First-principles data

* YLuTa2O8 (yttrium lutetium tantalum oxide) (P2, no. 3), Ti atom occupying a Ta lattice site (Ti_Ta) (site 2 of 2), 1 in 4: DFT-PBEsol substitution energy 2.2 eV